formula  space group  system  method  remark  result
MoO$_{2}$Br$_{2}$* → MoO$_{2}$Br* + Br* on Mo(110) precovered with 10.7 O/nm²  -  periodic surface cell of 1.12 square nanometres  harmonic transition-state theory on r2SCAN+rVV10//rev-vdW-DF2  the same calculation in rev-vdW-DF2 missed its lab check on clean surfaces' barriers; the layer rearranges into a higher form than its reference, and a lower one may exist; the layer has a lower arrangement that the search missed; the barrier may be too high, as the path starts above the reactants' lowest state  log10 k$_{b}$ (s⁻¹ per site, unit coverages) at 300 °C 1.7
the reaction Co(acac)3* + H* → Co(acac)2* + Hacac* on Si-terminated CoSi2(111)  -  Hacac: acetylacetone (enol), acac: acetylacetonate  r2SCAN+rVV10//rev-vdW-DF2  this method puts whole depositions too far uphill  reaction energy relative to isolated adsorbed species, without coadsorbate interactions -0.84 eV
a-InGaO (In:Ga = 1:5)  -  In atom (neighbours O at 2.09, 2.10, 2.18, 2.26 and 2.28 Å; nearest metal Ga at 2.92 Å; 2.17 Å from the defect) at an O vacancy (charge +1; the missing O was bonded to 1 In and 2 Ga; nearest metals Ga at 1.9 Å, In at 2.2 Å, Ga at 2.4 Å, Ga at 3.4 Å and Ga at 3.7 Å)  r2SCAN  not checked against measurements; a learned potential made the glass; this method's Ga and In couplings were 30 to 70% too small in two measured radicals; the isotropic part lacks core polarization; this form is never the stable one in HSE06  a$_{iso}$(¹¹⁵In) 804 MHz; ¹¹⁵In hyperfine interaction along the principal axis of weakest coupling 776 MHz; ¹¹⁵In HFCC (intermediate-magnitude principal component) 779 MHz; ¹¹⁵In A-tensor principal value (largest by absolute value) 858 MHz
cubic Au  Fm$\bar{3}$m, no. 225  freestanding (111) thin film (t = 3.1 nm), 13 ML thick  r2SCAN  -  relaxed interlayer spacing d_1,2 (layers numbered from the top) 2.414 Å; relaxed interlayer spacing d_2,3 (layers numbered from the top) 2.369 Å; relaxed interlayer spacing d_3,4 (layers numbered from the top) 2.366 Å
(111) facet of SrF$_{2}$  -  reaction Sr(CH3)* + F* + CH4(g) → Sr(CH3)2* + HF(g) at a top Sr atom (originally bonded to 7 F), in-plane supercell area: 1.29 nm2  ωB97M-V//r2SCAN+rVV10  not checked against measurements  ligand-uptake reaction energy 3.14 eV
reaction Ru(tmm)(CO)* → Ru(tmm)* + CO* on Ru(10-11)  -  tmm: trimethylenemethane  harmonic transition-state theory on r2SCAN+rVV10//rev-vdW-DF2  the same calculation in rev-vdW-DF2 missed its lab check on barriers  log10(k$_{1}$/s⁻¹), forward step, T = 200 °C 10.5; log10(k$_{1}$/s⁻¹), forward step, T = 300 °C 10.9; log10(k$_{1}$/s⁻¹), forward step, T = 400 °C 11.2; log10 k$_{b}$ (s⁻¹ per site, unit coverages) at 300 °C 9.5
the Mo adatom on Al-terminated C2/m Al8Mo3(001)  -  ideal cut, lowest-energy termination, cell with β = 101°  RPBE  the same calculation in r2SCAN missed its lab check on pure metals' adatoms; a lower path may exist; uses lower magnetic states in which it wasn't relaxed  E$_{m}$ (⊥ [0$\bar{1}$0]) 2.00 eV; activation energy for diffusion perpendicular to [0$\bar{1}$0] (formation + migration), stoichiometric crystal at 300 °C 2.64 eV
Ge  -  substitutional gallium (Ga$_{Ge}$)  DD-RSH-CAM  this method missed its lab check  highest stable charge state 0.00 e; lowest thermodynamically stable charge state -1 e